First-principles data

Compound	Symmetry	Functional	Minimum nickel–antimony bond distance d_min [Å]	Minimum titanium–nickel bond distance d_min [Å]	Minimum nickel–tin bond distance d_min [Å]
Ti2Ni2SnSb	I-42d	DFT (r2SCAN)	2.54	2.56	2.57